First-principles data

alpha-rhombohedral B, +1.5% uniaxial deformation along [112̄0], cell otherwise fixed by WC → theoretical lowest direct bandgap 1.985 eV [measured: B (amorphous): smallest direct gap = 1.38 eV (film, from spectral dependence of imaginary permittivity, optical constants)]
KAgC2 [P4/mmm], -2.25% biaxial strain in the (110) plane by PET-OMat-S (machine-learned potential) → softest optical mode frequency at q = 0 (negative if unstable) 65.26 cm^-1
Ag₂TlBiCl₆ [R3] by GGA-PBEsol → relative permittivity ε_r (electronic contribution, averaged over directions) 4.572, zero-frequency electronic refractive index (directional average) 2.138
TiNbGe2Si2 [F222] by LDA (VWN) → density of states within about 0.2 eV of the Fermi energy 0.294 states/eV per atom